Simulation summary

clean m-HfO2(001), surface Hf atom (bonded to 5 O, and to O and C of the adsorbate; 0.8 Å below the adsorbate-free surface's top heavy atom) beside intact adsorbed CO2, coverage 0.95 per nm²
functional: PBEsol ΔSCF on r2SCAN+rVV10 geometries
remark: its lab check passed, but had no case like this; the surface is metastable, as it has a lower form; less sure for a transition metal in a compound
core-level Hf 4f7/2 binding-energy shift (relative to the substrate's own line): 0.36 eV